HSE06 gives interstitial Cl in zinc-blende AlP (F-43m) a distance from the Cl atom to its nearest neighbour, Al (charge +1) of 2.17 Å.